First-principles data

Task: estimate the PBEsol result for the band of the Si-H stretch of SiH bonded to Ge and two Si (one mode per cell) at the reacting site after the step Si2H6(g) → Si2H5* + H* (at two bonded surface atoms (bare Ge and bare Ge)) on Si(110) with adsorbed H covering the rest of the surface (cell area 1.3 nm²) (remark: not checked against measurements; the product may have lower forms; rough, from few k-points).
Answer: infrared intensity (per cell, summed over both in-plane directions) 55 km/mol

Q: What does PBEsol give for the band of the O-H stretch of OH bonded to Si (one mode per cell) at the reacting site after the step O-H* + SiH3(NiPr2) → O-SiH3* + HNiPr2 on (101)-oriented alpha-cristobalite SiO2 with 4.9 Q3 Si-OH surface sites per nm² (cell area 1.6 nm²) (remark: not checked against measurements; the product may have lower forms; rough, from few k-points)?
A: The infrared intensity (per cell, summed over both in-plane directions) is 490 km/mol.